DFT results

O<sub>12</sub>Os<sub>3</sub>Rb<sub>2</sub>Ti (No. 5); r2SCAN; total spin magnetic moment with spin-orbit coupling: 1.00 μB per formula unit
Ti2IrAl (F-43m); r2SCAN; total spin magnetic moment with spin-orbit coupling: 2.03 μB per formula unit
O<sub>20</sub>V<sub>5</sub>W<sub>3</sub> (No. 1); r2SCAN+U; total spin magnetic moment with spin-orbit coupling: 3.00 μB per formula unit
Hf<sub>2</sub>O<sub>9</sub>ScSr<sub>3</sub> (No. 164); r2SCAN; total spin magnetic moment with spin-orbit coupling: 0.99 μB per formula unit
Y6IrBr10 (P-1); r2SCAN+rVV10; total spin magnetic moment with spin-orbit coupling: 0.94 μB per formula unit
CaLa<sub>5</sub>Sn<sub>3</sub> (No. 193); r2SCAN; total spin magnetic moment with spin-orbit coupling: 3.68 μB per formula unit
BrSTa (No. 216); r2SCAN; total spin magnetic moment with spin-orbit coupling: 0.48 μB per formula unit
IrLa<sub>4</sub> (No. 64); r2SCAN; total spin magnetic moment with spin-orbit coupling: 0.79 μB per formula unit
Ac<sub>6</sub>BiO<sub>12</sub> (No. 148); r2SCAN; total spin magnetic moment with spin-orbit coupling: 0.86 μB per formula unit
Bi<sub>4</sub>MgO<sub>28</sub>P<sub>8</sub> (No. 1); r2SCAN; total spin magnetic moment with spin-orbit coupling: 1.19 μB per formula unit
Y5CuBi3 (P-62m); r2SCAN+rVV10; total spin magnetic moment with spin-orbit coupling: 2.16 μB per formula unit
As<sub>3</sub>PtSe<sub>4</sub>Y<sub>8</sub> (No. 166); r2SCAN; total spin magnetic moment with spin-orbit coupling: 0.32 μB per formula unit
Sc2PtGe2 (C2/m); r2SCAN; total spin magnetic moment with spin-orbit coupling: 0.21 μB per formula unit
Y8IrCu2 (C2/m); r2SCAN; total spin magnetic moment with spin-orbit coupling: 0.77 μB per formula unit
GaNi<sub>8</sub>Pt<sub>3</sub> (No. 8); r2SCAN; total spin magnetic moment with spin-orbit coupling: 6.39 μB per formula unit
Ni<sub>15</sub>PdSb<sub>4</sub> (No. 123); r2SCAN; total spin magnetic moment with spin-orbit coupling: 1.82 μB per formula unit
S<sub>8</sub>Ta<sub>5</sub> (No. 194); r2SCAN; total spin magnetic moment with spin-orbit coupling: 1.20 μB per formula unit
AsIrLa<sub>3</sub> (No. 63); r2SCAN+rVV10; total spin magnetic moment with spin-orbit coupling: 0.38 μB per formula unit
Sc4Au2O (I4/mmm); r2SCAN; total spin magnetic moment with spin-orbit coupling: 0.00 μB per formula unit
Cl<sub>14</sub>Fe<sub>3</sub>Tl<sub>6</sub> (No. 1); r2SCAN+U+rVV10; total spin magnetic moment with spin-orbit coupling: 4.00 μB per formula unit
Ge<sub>4</sub>Ni<sub>3</sub>PtY<sub>2</sub> (No. 115); r2SCAN; total spin magnetic moment with spin-orbit coupling: 0.78 μB per formula unit
Al<sub>3</sub>IrLa<sub>2</sub> (No. 194); r2SCAN; total spin magnetic moment with spin-orbit coupling: 0.22 μB per formula unit
Y5PdSb2 (Pnma); r2SCAN+rVV10; total spin magnetic moment with spin-orbit coupling: 1.25 μB per formula unit
SeSn<sub>3</sub>Y<sub>5</sub> (No. 193); r2SCAN; total spin magnetic moment with spin-orbit coupling: 0.52 μB per formula unit
Tl2BaNp3O12 (R-3m); r2SCAN; total spin magnetic moment with spin-orbit coupling: 0.91 μB per formula unit
O<sub>7</sub>Pu<sub>2</sub>Rb<sub>2</sub> (No. 74); r2SCAN+U; total spin magnetic moment with spin-orbit coupling: 3.80 μB per formula unit
AcIInO<sub>6</sub> (No. 149); r2SCAN; total spin magnetic moment with spin-orbit coupling: 0.99 μB per formula unit
B<sub>2</sub>Co<sub>5</sub>Sc<sub>2</sub>Ta (No. 127); r2SCAN; total spin magnetic moment with spin-orbit coupling: 1.08 μB per formula unit
Sn<sub>3</sub>Ti<sub>12</sub>Zn (No. 47); r2SCAN; total spin magnetic moment with spin-orbit coupling: 1.98 μB per formula unit
Hg<sub>2</sub>K<sub>2</sub>ORb<sub>4</sub> (No. 12); r2SCAN; total spin magnetic moment with spin-orbit coupling: 0.49 μB per formula unit
BiLa<sub>5</sub>Ni<sub>2</sub> (No. 140); r2SCAN; total spin magnetic moment with spin-orbit coupling: 0.67 μB per formula unit
La3ZnSn3 (C2/m); r2SCAN; total spin magnetic moment with spin-orbit coupling: 0.47 μB per formula unit